Calculated properties

[r2SCAN ΔSCF on HSE06 geometries] monoclinic-phase (001) HfO₂ on top of a-SiO₂, Hf atom (bonded to 1 H at 1.99 Å and 7 O at 2.07 to 2.39 Å; bonded to the added H; 4.2 Å into the monoclinic HfO2 from the interface) at interstitial H (charge -1; 4.5 Å into the monoclinic HfO2 from the interface) in a stack (remark: atoms' shifts narrowly missed their lab check; one small model of the interface; the frozen core made Hf's shifts 21% too large in test molecules): Hf 4f CLS vs. the average BE in the defect-free m-HfO₂ interior = -0.47 eV
[r2SCAN ΔSCF on HSE06 geometries] HfO₂/SiO₂ bilayer on (001) silicon, Hf atom (bonded to 7 O at 1.96 to 2.40 Å; 0.3 Å into the amorphous SiO2 from the SiO2/HfO2 interface nearest the channel's lower face) in a stack (remark: atoms' shifts narrowly missed their lab check; one small model of the interface; a final state kept from drawing electrons into an empty level; the frozen core made Hf's shifts 21% too large in test molecules; includes this model's interface dipole): Hf 4f chemical shift from the average binding energy in the bulk-like region of the amorphous HfO₂ = 0.07 eV
[HSE06 ΔSCF on r2SCAN geometries] monoclinic HfO2 in P21/c, C on O's site next to La on Hf's site, charge -1, on the O site with 4 Hf at 2.14 to 2.25 Å, atom: Hf with 6 O at 2.02 to 2.38 Å and 1 C at 2.09 Å, 2.1 Å from the defect (remark: such values missed their lab check, which had only other elements; the frozen core may make Hf's shifts 10 to 20% too large): Hf 4f BE shift vs. pristine crystal = -1.20 eV